Computed values

When an In atom (bonded to 6 O; 3.80 Å from the defect) at an O vacancy with one H 5.5 Å away (charge +1; as H on metal; the missing O was bonded to 1 In and 2 Ga; the metals nearest to the vacant site are Ga at 1.8 Å, Ga at 2.1 Å, In at 2.3 Å, Ga at 2.8 Å and Ga at 3.3 Å) in a-InGaZnO (In:Ga:Zn = 2:3:1) is calculated with r2SCAN (remark: such values missed their lab check, which had only other elements; a learned potential made the glass), the ¹¹⁵In quadrupolar coupling constant C_Q is 93 MHz and the η (EFG) is 0.35.

We ran HSE06 on r²SCAN geometries on an In atom (with a share of the trapped electrons; neighbours O at 2.04, 2.07, 2.09 and 2.12 Å; nearest metal In at 3.14 Å; 5.09 Å from the defect) at interstitial H (charge -1; as a hydroxyl; nearest metals In at 2.5 Å, In at 2.7 Å, In at 2.9 Å, In at 2.9 Å and In at 3.1 Å) in amorphous In2O3 (remark: such values missed their lab check, which had only other elements; a learned potential made the glass; the structure isn't a minimum in HSE06; it may ionize in a larger cell; metals trap two of the electrons, and in HSE06 such forms are almost never as stable as charge +1; the sign means little, as η is near 1) and found that its ¹¹⁵In quadrupolar coupling constant C_Q is -148 MHz and its η (EFG) is 0.83.

We ran LAK on r²SCAN geometries on an In atom (bonded to 6 O; 3.81 Å from the defect) at an O vacancy holding two H (charge 0; as two H on metals; the missing O was bonded to 2 In and 2 Ga; nearest metals In at 1.9 Å, Ga at 2.1 Å, In at 2.1 Å, Ga at 2.9 Å and Ga at 3.4 Å) in a-InGaO (In:Ga = 2:1) (remark: such values missed their lab check, which had only other elements; a learned potential made the glass; includes a lasting rearrangement of the glass) and found that its ¹¹⁵In quadrupolar coupling constant C_Q is 125 MHz.

We ran LAK on r²SCAN geometries on an In atom (bonded to 6 O; 3.49 Å from the defect) at an O vacancy holding one H (charge +1; as H on metal; the missing O was bonded to 1 In, 2 Ga and 1 Zn; nearest metals Ga at 1.9 Å, In at 2.4 Å, Zn at 2.5 Å, Ga at 2.6 Å and Ga at 3.5 Å) in a-InGaZnO (In:Ga:Zn = 3:2:1) (remark: such values missed their lab check, which had only other elements; a learned potential made the glass; the sign means little, as η is near 1) and found that its ¹¹⁵In quadrupolar coupling constant C_Q is -177 MHz.

When an In atom (neighbours O at 2.03, 2.03 and 2.10 Å; H at 1.73 Å; nearest metal Zn at 3.25 Å; 1.73 Å from the defect) at an O vacancy holding one H (charge +1; as H on metal; the missing O was bonded to 2 In and 2 Zn; nearest metals Zn at 2.0 Å, In at 2.1 Å, In at 2.1 Å, Ga at 3.7 Å and Ga at 3.7 Å) in a-InGaZnO (In:Ga:Zn = 5:1:6) is calculated with HSE06 on r²SCAN geometries (remark: such values missed their lab check, which had only other elements; a learned potential made the glass; includes a lasting rearrangement of the glass), the ¹¹⁵In quadrupolar coupling constant C_Q is -283 MHz and the η (EFG) is 0.80.

We ran HSE06 on r²SCAN geometries on an In atom (bonded to 6 O; to 7 O without the defect; 2.64 Å from the defect) at interstitial H (charge -1; as a hydroxyl; nearest metals In at 2.5 Å, In at 2.6 Å, In at 2.8 Å, In at 3.0 Å and In at 3.3 Å) in a-InGaO (In:Ga = 3:1) (remark: such values missed their lab check, which had only other elements; a learned potential made the glass; it may ionize in a larger cell; metals trap two of the electrons, and in HSE06 such forms are almost never as stable as charge +1) and found that its ¹¹⁵In quadrupolar coupling constant C_Q is 88 MHz.

When an In atom (bonded to 6 O; 2.81 Å from the defect) at interstitial H (charge +1; as a hydroxyl; nearest metals Zn at 2.6 Å, Ga at 2.8 Å, In at 2.8 Å, In at 2.8 Å and Ga at 2.9 Å) in amorphous In-Ga-Zn oxide (In:Ga:Zn = 2:1:3) is calculated with r2SCAN (remark: such values missed their lab check, which had only other elements; a learned potential made the glass; includes a lasting rearrangement of the glass), the ¹¹⁵In quadrupolar coupling constant C_Q is 166 MHz and the η (EFG) is 0.54.

When an In atom (neighbours O at 2.07, 2.09, 2.21, 2.22, 2.26 and 2.47 Å; nearest metal Ga at 2.95 Å; 3.39 Å from the defect) at an O vacancy (charge +2; the missing O was bonded to 1 In and 2 Ga; nearest metals Ga at 1.8 Å, Ga at 2.3 Å, In at 2.5 Å, In at 3.1 Å and In at 3.4 Å) in a-InGaO (In:Ga = 1:1) is calculated with LAK on r²SCAN geometries (remark: such values missed their lab check, which had only other elements; a learned potential made the glass), the ¹¹⁵In quadrupolar coupling constant C_Q is -282 MHz and the η (EFG) is 0.32.

When an In atom (bonded to 4 O; 3.69 Å from the defect) at an O vacancy holding one H (charge +1; as H on metal; the missing O was bonded to 2 In and 2 Zn; nearest metals Zn at 1.9 Å, In at 2.2 Å, In at 2.4 Å, Zn at 2.7 Å and Zn at 3.6 Å) in a-InZnO (In:Zn = 1:5) is calculated with HSE06 on r²SCAN geometries (remark: such values missed their lab check, which had only other elements; a learned potential made the glass), the ¹¹⁵In quadrupolar coupling constant C_Q is -227 MHz.

We ran r2SCAN on an In atom (bonded to 6 O; 3.77 Å from the defect) (the lower in coupling of 2 such) at an O vacancy holding two H (charge 0; as two H on metals; the missing O was bonded to 2 In and 1 Zn; nearest metals Zn at 2.0 Å, In at 2.2 Å, In at 2.5 Å, Zn at 2.7 Å and In at 3.5 Å) in a-InZnO (In:Zn = 5:1) (remark: such values missed their lab check, which had only other elements; a learned potential made the glass; includes a lasting rearrangement of the glass) and found that its ¹¹⁵In quadrupolar coupling constant C_Q is -241 MHz and its η (EFG) is 0.20.

We ran r²SCAN with semicore states on an In atom (bonded to 4 O at 1.99 to 2.10 Å) in a-InGaZnO (In:Ga:Zn = 2:1:2) (no defects, quench #6) (remark: such values missed their lab check, which had only other elements; a learned potential made the glass; the sign means little, as η is near 1) and found that its ¹¹⁵In quadrupolar coupling constant C_Q is 251 MHz.

We ran LAK on r²SCAN geometries on an In atom (bonded to 5 O at 2.11 to 2.19 Å) in a-InZnO (In:Zn = 1:2) (no defects, quench #7) (remark: such values missed their lab check, which had only other elements; a learned potential made the glass) and found that its ¹¹⁵In quadrupolar coupling constant C_Q is 164 MHz.

When an In atom (bonded to 6 O; to 5 O without the defect; 2.77 Å from the defect) at interstitial H (charge +1; as a hydroxyl; nearest metals In at 2.7 Å, In at 2.8 Å, In at 3.0 Å, Ga at 3.2 Å and Ga at 3.3 Å) in amorphous InGaZnO4 of low density (5.53 g/cm³) is calculated with HSE06 on r²SCAN geometries (remark: such values missed their lab check, which had only other elements; a learned potential made the glass; includes a lasting rearrangement of the glass), the ¹¹⁵In quadrupolar coupling constant C_Q is -204 MHz.

We ran HSE06 on r²SCAN geometries on an In atom (bonded to 6 O; 3.43 Å from the defect) at interstitial H (charge +1; as a hydroxyl; nearest metals In at 2.5 Å, Ga at 2.5 Å, In at 2.6 Å, In at 2.7 Å and Zn at 2.8 Å) in amorphous In-Ga-Zn oxide (In:Ga:Zn = 3:1:2) (remark: such values missed their lab check, which had only other elements; a learned potential made the glass) and found that its ¹¹⁵In quadrupolar coupling constant C_Q is 117 MHz.

We ran r²SCAN with semicore states on an In atom (bonded to 5 O at 2.07 to 2.23 Å) in a-InGaO (In:Ga = 1:2) (no defects, quench #4) (remark: such values missed their lab check, which had only other elements; a learned potential made the glass) and found that its ¹¹⁵In quadrupolar coupling constant C_Q is -236 MHz.

We ran r2SCAN on an In atom (bonded to 5 O and 1 H; to 5 O without the defect; 2.04 Å from the defect) at interstitial H (charge -1; as H on metal; nearest metals Zn at 1.7 Å, In at 2.0 Å, Zn at 2.5 Å, In at 3.1 Å and In at 3.3 Å) in a-InZnO (In:Zn = 2:1) (remark: such values missed their lab check, which had only other elements; a learned potential made the glass; usually not the lowest form at this charge; includes a lasting rearrangement of the glass) and found that its ¹¹⁵In quadrupolar coupling constant C_Q is 145 MHz and its η (EFG) is 0.70.

We ran r²SCAN with semicore states on an In atom (bonded to 6 O at 2.09 to 2.58 Å) in a-InGaZnO (In:Ga:Zn = 3:1:1) (no defects, quench #8) (remark: such values missed their lab check, which had only other elements; a learned potential made the glass) and found that its ¹¹⁵In quadrupolar coupling constant C_Q is 189 MHz.

When an In atom (bonded to 6 O; 3.24 Å from the defect) at interstitial H (charge -1; as H on metal; nearest metals Ga at 1.6 Å, Ga at 1.8 Å, Zn at 2.8 Å, Ga at 3.1 Å and In at 3.2 Å) in a-InGaZnO (In:Ga:Zn = 1:4:1) is calculated with r2SCAN (remark: such values missed their lab check, which had only other elements; a learned potential made the glass; usually not the lowest form at this charge), the ¹¹⁵In quadrupolar coupling constant C_Q is 125 MHz and the η (EFG) is 0.79.

We ran LAK on r²SCAN geometries on an In atom (bonded to 6 O; to 5 O without the defect; 2.54 Å from the defect) at interstitial H (charge +1; as a hydroxyl; nearest metals In at 2.5 Å, In at 2.6 Å, In at 2.6 Å, In at 2.8 Å and In at 3.1 Å) in a-InGaZnO (In:Ga:Zn = 10:1:1) (remark: such values missed their lab check, which had only other elements; a learned potential made the glass; includes a lasting rearrangement of the glass; the sign means little, as η is near 1) and found that its ¹¹⁵In quadrupolar coupling constant C_Q is 136 MHz.

When an In atom (bonded to 6 O; 3.98 Å from the defect) at interstitial H (charge -1; as H on metal; nearest metals Zn at 1.7 Å, In at 1.9 Å, In at 2.7 Å, In at 3.3 Å and Ga at 3.3 Å) in a-InGaZnO (In:Ga:Zn = 5:1:3) is calculated with HSE06 on r²SCAN geometries (remark: such values missed their lab check, which had only other elements; a learned potential made the glass; usually not the lowest form at this charge), the ¹¹⁵In quadrupolar coupling constant C_Q is 98 MHz.

When an In atom (bonded to 4 O at 2.01 to 2.10 Å) in amorphous In-Ga-Zn oxide (In:Ga:Zn = 4:1:1) (defect-free, quenched sample 7) is calculated with LAK on r²SCAN geometries (remark: such values missed their lab check, which had only other elements; a learned potential made the glass), the ¹¹⁵In quadrupolar coupling constant C_Q is 207 MHz.

When an In atom (bonded to 5 O; 3.71 Å from the defect) at an O vacancy holding one H (charge +1; as H on metal; the missing O was bonded to 2 In and 1 Ga; nearest metals Ga at 1.9 Å, In at 2.3 Å, In at 2.3 Å, Zn at 3.0 Å and In at 3.7 Å) in a-InGaZnO (In:Ga:Zn = 1:2:1) is calculated with r2SCAN (remark: such values missed their lab check, which had only other elements; a learned potential made the glass), the ¹¹⁵In quadrupolar coupling constant C_Q is -180 MHz and the η (EFG) is 0.35.

When an In atom (bonded to 5 O; 3.88 Å from the defect) at interstitial H (charge -1; as H on metal; nearest metals Ga at 1.5 Å, Ga at 2.6 Å, Ga at 2.7 Å, In at 2.8 Å and Ga at 3.1 Å) in amorphous In-Ga oxide (In:Ga = 1:5) is calculated with r2SCAN (remark: such values missed their lab check, which had only other elements; a learned potential made the glass; usually not the lowest form at this charge; includes a lasting rearrangement of the glass), the ¹¹⁵In quadrupolar coupling constant C_Q is 131 MHz and the η (EFG) is 0.84.

When an In atom (neighbours O at 2.03, 2.15, 2.19 and 2.25 Å; H at 1.78 Å; nearest metal Zn at 3.00 Å; 1.78 Å from the defect) at an O vacancy holding two H (charge 0; as two H on metals; the missing O was bonded to 1 In, 1 Ga and 2 Zn; nearest metals Ga at 1.8 Å, Zn at 2.1 Å, In at 2.4 Å, Zn at 2.6 Å and Ga at 3.3 Å) in a-InGaZnO (In:Ga:Zn = 1:1:4) is calculated with LAK on r²SCAN geometries (remark: such values missed their lab check, which had only other elements; a learned potential made the glass), the ¹¹⁵In quadrupolar coupling constant C_Q is -411 MHz and the η (EFG) is 0.80.